Compound  Space group  System  Theory  Remark  Result
gaseous Ti(OiPr)2  -  name: diisopropoxotitanium  PBE0-D3(BJ)//ωB97X-D3(BJ)  not checked against measurements  VIE 6.38 eV; adiabatic ionization energy 6.14 eV; electron affinity at the fixed neutral geometry 0.34 eV; electron affinity (adiabatic) 0.41 eV; vertical detachment energy (VDE) of the anion 0.42 eV
reaction Rh(acac)(cod)* → Rh(CH3C(O)CHC(CH2)O)(cod)* + H* on Rh(111) precovered with 0.6 acac per nm²  -  1.57 nm² cell, acac: acetylacetonate, cod: 1,5-cyclooctadiene  harmonic transition-state theory on optB88-vdW//rev-vdW-DF2  the same calculation in rev-vdW-DF2 missed its lab check on clean surfaces' barriers; any barrier to entering the layer is left out; may be too fast, as any rise to the separated fragments isn't counted  base-10 logarithm of the reaction probability per incident gas molecule at 300 °C, if not blocked by the layer 0.0
a-InGaZnO (In:Ga:Zn = 1:1:4)  -  In atom (bonded to 5 O; 3.19 Å from the defect) at an O vacancy holding one H (charge +1; as H on metal; the missing O was bonded to 1 In, 1 Ga and 1 Zn; nearest metals In at 1.8 Å, Zn at 2.5 Å, Ga at 2.6 Å, In at 3.2 Å and Zn at 3.4 Å)  LAK on r²SCAN geometries  such values missed their lab check, which had only other elements; a learned potential made the glass  ¹¹⁵In quadrupole coupling C_Q (eQV_zz/h) -296 MHz
Te on Se's site in free-standing monolayer 1T-SnSe2  -  -  dielectric-dependent range-separated hybrid r²SCAN  the defect holds the carrier little better than the perfect sheet does; one charge is never the lowest in HSE06 (negative U); such values missed their lab check  (1+/0) donor level above the valence band 0.34 eV; (1+/0) donor level below the conduction band 2.02 eV; vacuum-aligned ε(+1/0) -6.71 eV
breaking of the Ge-O bond in a cluster model of GeO₂, Ge(OH)F₂-OGe(OH)₃, on reaction with HF in the aqueous phase  -  1 M etchant, 3 more waters treated explicitly, associative channel  ωB97M-V/C-PCM//B3LYP-D4  this method missed its lab check  Gibbs free energy of activation ΔG‡ at 25 °C for the greatest climb from the reactants or any previously reached minimum (whether or not on the path) 50.8 kJ mol⁻¹; lg(k/s⁻¹) per bond from Eyring theory at 25 °C and c(etchant) = 1 mol/L 3.9
freestanding WS₂ monolayer with adsorbed SiCl₄  -  molecular adsorbate, areal density 0.72 nm⁻²  r²SCAN+rVV10  -  E_def(surface) 0.00 eV; E_def(adsorbate) 0.00 eV; interaction energy of adsorbate and substrate frozen in their adsorbed geometries -0.38 eV; nonlocal dispersion contribution to the adsorption energy -0.30 eV; ΔZPVE upon adsorption 0.01 eV; maximum adsorbate vibrational wavenumber (harmonic approximation) 614 cm-1
pristine TiN(100)  -  ordered monolayer of the phosphonic acid C10H6F17O3P (R-PO(OH)2 → RPO3H* + ½ H2, R = 1H,1H,2H,2H-perfluorodecyl), 3.74 × 10¹⁴ molecules/cm², 2 per cell  rev-vdW-DF2  this kind of calculation missed its lab check; such tilts were far too large  average tail tilt angle from the surface normal 4 deg
pristine (111) facet of Cu  -  ordered monolayer of the thiol C6H5F9S (R-SH → RS* + ½ H2, R = 1H,1H,2H,2H-perfluorohexyl), 2.6 × 10¹⁴ molecules/cm², 1 per cell  BEEF-vdW on rev-vdW-DF2 geometries  this kind of calculation missed its lab check; without the metal adatoms that real thiolates bind; such changes were mostly too negative  WF shift vs. uncoated substrate 0.38 eV
reaction Ni(dmap)2(g) + SiHCl3(g) + H2(g) → NiSi(s) + CH3N(CH3)CH2C(CH3)O(g) + CH3CHCH2(g) + CH3NCH2(g) + 3 HCl(g) + H2O(g)  -  dmap: 1-dimethylamino-2-propoxide  CCSD(T) with measured sublimation enthalpies and rev-vdW-DF2's formation energy of the solid  -  ΔrH(298 K) 2.91 eV
third transition state in the aqueous cleavage of the Si-O bond of SiF2-O in the ring SiF2O(SiH2O)4 (a cluster model of SiO2) by F⁻  -  3 further explicit waters, etchant at 1 mol/L, associative path; at this point: 3 H transfers  B3LYP-D4/C-PCM  -  internuclear distance of the scissile Si–O bond to the leaving group 1.815 Å; magnitude of the imaginary vibrational frequency 403 cm-1
a-InGaZnO₄ (cooling rate 3 K/ps)  -  O atom (bonded to 1 In and 3 Ga; to 1 In and 2 Ga without the defect; 2.40 Å from the defect) at interstitial H (charge -1; as H on metal; nearest metals Ga at 1.7 Å, Zn at 1.8 Å, Ga at 2.5 Å, In at 2.9 Å and In at 3.2 Å)  HSE06 on r²SCAN geometries  such values missed their lab check; a learned potential made the glass; usually not the lowest form at this charge  ¹⁷O quadrupolar coupling constant C_Q -3.77 MHz
free-standing (111) slab of polar orthorhombic (Pca21) Hf₀.₅Zr₀.₅O₂ with 5 cation layers  -  P along c, Hf and Zr ordered on alternate planes, 4 NH substituted for as many O per 45 Å² on each face  r²SCAN+rVV10  not checked against measurements  effective CN in cation plane 1, counted from the surface toward which the polarization points 5.5; effective CN in cation plane 2, counted from the surface toward which the polarization points 6.7; effective CN in cation plane 3, counted from the surface toward which the polarization points 6.6; effective CN in cation plane 4, counted from the surface toward which the polarization points 6.6; effective CN in cation plane 5, counted from the surface toward which the polarization points 5.8
Ru self-diffusion along the Σ7 (21-30)[0001] symmetric tilt grain boundary in hcp Ru  -  -  DFT-PBEsol  the same calculation in r2SCAN missed its lab check; may depend on the cell's width  change in diffusion activation energy from bulk to boundary (direction of lowest activation energy) -3.27 eV
B at the Ru(0001)/Si-terminated 3C-SiC(111) coincidence interface  -  1 solute per 0.76 nm², 4:3 surface unit cell match, twist angle 30°, SiC strain 1.4% and 1.4%  DFT-PBEsol  not checked against measurements; an idealized interface, with no sites tried inside the SiC  solute binding energy at the most stable site relative to an interstitial site in bulk Ru, negative if bound -1.55 eV
Sb-substituted ZnO (P63mc, Zn-site dopant fraction 2.08%, dopant density 8.8×10²⁰ cm⁻³)  -  neutral impurities periodically arranged on sites of 3m symmetry, undoped crystal's r2SCAN cell dimensions, no spin-orbit interaction  TASK on r²SCAN geometries  the same calculation in HSE06 missed its lab check; another form is close in energy, and other methods may prefer it  c-axis optical effective mass of the undoped host at the same electron density in the rigid-band approximation 0.420 m_e; Drude effective mass transverse to the c axis of the dopant-free host with the same number of electrons in rigid bands 0.439 m_e
monoclinic HfO₂  -  Co at the Hf position, charge -1, spin 2, about C1 symmetry, nucleus: Hf with 7 O at 2.04 to 2.26 Å, 3.81 Å from the atom with the most spin  DD-PBE0 on HSE06 geometries  -  site spin magnetisation (Voronoi-cell integration) 0.008 electrons
β-Si₃N₄(0001) with surface densities of 6.0 NH₂/nm² and 6.0 NH/nm²  -  etch step (*N)2SiF2 + H(g) → (*N)SiF2• + *NH (H• breaking the Si-N back bond, from the N side; once the site has reacted with 1 HF; the site also has a dative bond to *NH2), lateral cell area of 1.50 nm²  r²SCAN+rVV10  not checked against measurements; its electronic state is in doubt  ΔE_rxn (separated reactants → product) -0.08 eV
ZrO₂:(Mg,Nb) in the polar Pca2₁ phase, on 3.12% and 6.25% of cation sites respectively  -  cell and ions relaxed to zero stress, single Zr₂₉Nb₂MgO₆₄ SQS cell  DFT-PBEsol  not checked against measurements  bulk modulus K (VRH) 199 GPa; polycrystalline shear modulus in the Hill approximation 100 GPa
diamond cubic Si  Fd3̄m  B on a lattice site complexed with Pt on a lattice site, charge 0, spin 1/2, about C3v symmetry, nucleus: Si with 4 Si at 2.36 to 2.37 Å, 5.77 Å from the atom with the most spin, mean of 3 alike  PBEsol on HSE06 geometries  the isotropic part lacks core polarization  ²⁹Si isotropic hf coupling (Axx + Ayy + Azz)/3 -5.64 MHz; anisotropic ²⁹Si hyperfine constant b (A∥ = a + 2b) -1.39 MHz
perovskite SrTiO3 with 1 Cd for Sr in 4 formula units  -  stress-free, space group Amm2, pseudocubic axes a ≤ b ≤ c, single domain at 0 K and fixed strain  DFT (LDA)  the same calculation in r2SCAN+rVV10 missed its lab check; functionals disagree over twofold along one direction; functionals disagree on how polar it is; the cell is polar, so this may be a frozen ferroelectric's response; omits the quantum motion that keeps real SrTiO3 non-polar  isotropic average of the static dielectric tensor 399; a-axis static dielectric constant 433; static permittivity εb 126; static dielectric tensor component εcc 640
reaction Nb(CH3O)5(g) + 8 SiH2I2(g) → NbSi2(s) + 5 SiI3OCH3(g) + SiH3I(g) + 13/2 H2(g)  -  -  CCSD(T) with measured sublimation enthalpies and rev-vdW-DF2's formation energy of the solid  -  ΔrH(298 K) -4.51 eV
layer of O atoms adsorbed on Sc/Si-terminated ScSi(010) (lattice constants c < a < b)  -  simulation cell of 1.16 nm² in the surface plane  RPBE//rev-vdW-DF2  not checked against measurements; the surface itself rearranges; the program warned about an electronic state; may be far too high, as forms that rebuild the surface were set aside  mean formation energy per adsorbate at 15.5 per nm², against O₂(g) -3.67 eV
clean RuAl(110) surface  -  surface Al atom (bonded to 6 Ru and 3 Al, and to N, C and Co of the adsorbate; 0.2 Å below the adsorbate-free surface's top heavy atom) beside intact adsorbed Co(CO)3(NO), coverage 1.00 × 10¹⁴ cm⁻²  PBEsol ΔSCF on r²SCAN+rVV10 geometries  its lab check passed, but had no case like this; its calibration, in a metal, may not carry over; at best metastable, as a reacted form is lower  binding energy Eb of the aluminum 2p3/2 level with respect to the Fermi energy after calibration to one experimental line 72.42 eV
In₄Rh₂Hf₅  Pbam  r²SCAN geometry, c < a < b setting  r²SCAN + Boltzmann transport with a constant mean free path  not checked against measurements  transverse orbital magnetoresistance Δρ/ρ at Bλ = 100 T nm (averaged over three axes) 5.0 %; transverse orbital magnetoresistance Δρ/ρ at Bλ = 1000 T nm (averaged over three axes) 120 %; three-axis-averaged longitudinal orbital magnetoresistance at Bλ = 100 T·nm 1.7 %; three-axis-averaged longitudinal orbital magnetoresistance at Bλ = 1000 T·nm 20 %